DFT results

OH-terminated amorphous SiO2 (4.1 OH nm⁻²), reaction O-H* + SiH2(NEt2)2 → O-SiH(NEt2)2* + H2 (first ligand exchange), simulation cell of area 1.45 nm² / RPBE//r2SCAN+rVV10 (remark: r2SCAN+rVV10 missed its lab check on barriers; one patch of a glass that a learned potential made) / E(TS) − E(adsorbed reactants) 1.50 eV / E(TS) − E(separated reactants) 1.73 eV / backward activation energy from the adsorbed product complex 2.16 eV / overall energy barrier including desorption (largest rise from any state to a subsequent one) 1.73 eV
Si(100)-(2×1), with one OH and one H on each dimer, and every OH on the same side of the row, reaction O-H* + MoO2Cl2 → O-MoO2Cl* + HCl, 1.18 nm² cell / r2SCAN+rVV10 (remark: this method missed its lab check on barriers) / ETS − EIS, with the adsorbed state as initial state (IS) 0.70 eV / transition-state energy referenced to the reactants at infinite separation -0.24 eV